Calculated properties

* GdScO3 (100) (Pnma)/CuGaSe2 (110) (I-42d): r²SCAN+rVV10 with HSE06 band edges (remark: 4f levels left out) VBM of GdScO3 relative to CuGaSe2 -2.65 eV, CBM of GdScO3 relative to CuGaSe2 2.27 eV
* BiOBr (001) (P4/nmm)/TiO2 (110) (P4_2/mnm), lattice match 2: r²SCAN+rVV10 with HSE06 band edges VBM of BiOBr relative to TiO2 0.286 eV, CBM of BiOBr relative to TiO2 -0.294 eV
* AlGa3N4 (010) (Cm) [wurtzite (11-20)]/Bi2O2Se (112) (I4/mmm): r²SCAN+rVV10 with HSE06 band edges VBM of AlGa3N4 relative to Bi2O2Se -0.626 eV, CBM of AlGa3N4 relative to Bi2O2Se 2.16 eV
* HfSe3 (10-1) (P2_1/m)/Cu2O (110) (Pn-3m), lattice match 2: r²SCAN+rVV10 with HSE06 band edges VBM of HfSe3 relative to Cu2O 0.447 eV, CBM of HfSe3 relative to Cu2O -0.679 eV
* Sr3Ti2O7 (001) (I4/mmm)/Cu2CdSnS4 (001) (I-42m): r²SCAN+rVV10 with HSE06 band edges VBM of Sr3Ti2O7 relative to Cu2CdSnS4 -1.20 eV, CBM of Sr3Ti2O7 relative to Cu2CdSnS4 1.19 eV
* PbS (100) (Fm-3m)/MgSe (100) (Fm-3m): r²SCAN+rVV10 with HSE06 band edges VBM of PbS relative to MgSe 0.422 eV, CBM of PbS relative to MgSe -1.67 eV
* Ag2BaS2 (0001) (P-3m1)/SrTiO3 (110) (Pm-3m): r²SCAN+rVV10 with HSE06 band edges VBM of Ag2BaS2 relative to SrTiO3 1.71 eV, CBM of Ag2BaS2 relative to SrTiO3 0.365 eV
* C2/m HgCdO2(11-1) on P42/mnm TiO2(100): r²SCAN+rVV10 with HSE06 band edges VBM of HgCdO2 relative to TiO2 0.565 eV, CBM of HgCdO2 relative to TiO2 -0.959 eV
* MgV2O6 (10-1) (C2/m)/CaF2 (110) (Fm-3m), lattice match 4: r²SCAN+rVV10 with HSE06 band edges VBM of MgV2O6 relative to CaF2 1.56 eV, CBM of MgV2O6 relative to CaF2 -3.95 eV
* BN (110) (F-43m)/AlInP2 (100) (P-4m2) [zincblende (110)]: r²SCAN+rVV10 with HSE06 band edges VBM of BN relative to AlInP2 -2.22 eV, CBM of BN relative to AlInP2 1.38 eV
* BaO (100) (Fm-3m)/SrTiO3 (100) (Pm-3m): r²SCAN+rVV10 with HSE06 band edges VBM of BaO relative to SrTiO3 0.212 eV, CBM of BaO relative to SrTiO3 0.104 eV
* F-43m CdSe(110) on R-3 CaSnO3(01-12): r²SCAN+rVV10 with HSE06 band edges VBM of CdSe relative to CaSnO3 1.98 eV, CBM of CdSe relative to CaSnO3 -1.44 eV
* GeS (001) (Pnma)/HfGeO4 (001) (I4_1/a): r²SCAN+rVV10 with HSE06 band edges VBM of GeS relative to HfGeO4 3.21 eV, CBM of GeS relative to HfGeO4 -1.34 eV
* ErNiSb (110) (F-43m)/SrTiO3 (110) (Pm-3m): r²SCAN+rVV10 with HSE06 band edges (remark: 4f levels left out) VBM of ErNiSb relative to SrTiO3 3.16 eV, CBM of ErNiSb relative to SrTiO3 0.224 eV
* Pr2O2Te (101) (I4/mmm)/AgScSe2 (10-10) (P-3m1), lattice match 3: r²SCAN+rVV10 with HSE06 band edges (remark: 4f levels left out) VBM of Pr2O2Te relative to AgScSe2 0.416 eV, CBM of Pr2O2Te relative to AgScSe2 1.31 eV
* TlBr (110) (Pm-3m)/Ba3P2O8 (0001) (R-3m): r²SCAN+rVV10 with HSE06 band edges VBM of TlBr relative to Ba3P2O8 0.973 eV, CBM of TlBr relative to Ba3P2O8 -4.24 eV
* MgO (100) (Fm-3m)/Sb2Se3 (101) (Pnma): r²SCAN+rVV10 with HSE06 band edges VBM of MgO relative to Sb2Se3 -0.298 eV, CBM of MgO relative to Sb2Se3 5.05 eV
* NdRhO3 (001) (Pnma)/Ba2NF (10-14) (R-3m): r²SCAN+rVV10 with HSE06 band edges (remark: 4f levels left out) VBM of NdRhO3 relative to Ba2NF -0.599 eV, CBM of NdRhO3 relative to Ba2NF -0.175 eV
* BiNbO4 (110) (Pnna)/BiVO4 (11-1) (C2/c), lattice match 2: r²SCAN+rVV10 with HSE06 band edges VBM of BiNbO4 relative to BiVO4 -0.435 eV, CBM of BiNbO4 relative to BiVO4 0.567 eV
* Ia-3 Ho2O3(110) on R-3 ZnTiO3(10-14): r²SCAN+rVV10 with HSE06 band edges (remark: 4f levels left out) VBM of Ho2O3 relative to ZnTiO3 0.664 eV, CBM of Ho2O3 relative to ZnTiO3 1.44 eV
* PbF2 (110) (Fm-3m)/GaAs (110) (F-43m): r²SCAN+rVV10 with HSE06 band edges VBM of PbF2 relative to GaAs -3.35 eV, CBM of PbF2 relative to GaAs 0.776 eV
* GeAsSe (001) (Pnna)/CdTe (110) (F-43m): r²SCAN+rVV10 with HSE06 band edges VBM of GeAsSe relative to CdTe -0.499 eV, CBM of GeAsSe relative to CdTe 0.488 eV
* Fm-3m K2Te(110) on I-42d CuInS2(110): r²SCAN+rVV10 with HSE06 band edges VBM of K2Te relative to CuInS2 -0.730 eV, CBM of K2Te relative to CuInS2 0.863 eV
* AlInP2 (112) (P-4m2) [zincblende (110)]/BaSnO3 (110) (Pm-3m), lattice match 3: r²SCAN+rVV10 with HSE06 band edges VBM of AlInP2 relative to BaSnO3 2.83 eV, CBM of AlInP2 relative to BaSnO3 2.43 eV
* La2SiO5 (010) (P2_1/c)/CaMg2Sb2 (0001) (P-3m1): r²SCAN+rVV10 with HSE06 band edges VBM of La2SiO5 relative to CaMg2Sb2 -4.15 eV, CBM of La2SiO5 relative to CaMg2Sb2 0.916 eV
* OsP2 (010) (Pnnm)/Si (100) (Fd-3m), lattice match 3: r²SCAN+rVV10 with HSE06 band edges VBM of OsP2 relative to Si -1.07 eV, CBM of OsP2 relative to Si -0.806 eV
* CaHI (001) (P4/nmm)/SrTiO3 (100) (Pm-3m): r²SCAN+rVV10 with HSE06 band edges VBM of CaHI relative to SrTiO3 -0.197 eV, CBM of CaHI relative to SrTiO3 0.382 eV
* MgIn2S4 (100) (Fd-3m)/GaAs (100) (F-43m): r²SCAN+rVV10 with HSE06 band edges VBM of MgIn2S4 relative to GaAs -0.845 eV, CBM of MgIn2S4 relative to GaAs 0.576 eV
* NiO (100) (Fm-3m)/Cu2HgSiTe4 (001) (I-42m): r²SCAN+rVV10 with HSE06 band edges VBM of NiO relative to Cu2HgSiTe4 -1.64 eV, CBM of NiO relative to Cu2HgSiTe4 2.29 eV
* HfO2 (100) (P4_2/nmc)/BP (110) (F-43m): r²SCAN+rVV10 with HSE06 band edges VBM of HfO2 relative to BP -2.58 eV, CBM of HfO2 relative to BP 1.77 eV
* Fm-3m SnTe(100) on P-4m2 AlInAs2(100) [zincblende (110)]: r²SCAN+rVV10 with HSE06 band edges VBM of SnTe relative to AlInAs2 0.812 eV, CBM of SnTe relative to AlInAs2 -0.331 eV
* InNbO4 (010) (P2/c)/Si2N2O (110) (Cmc2_1): r²SCAN+rVV10 with HSE06 band edges VBM of InNbO4 relative to Si2N2O -1.68 eV, CBM of InNbO4 relative to Si2N2O -3.46 eV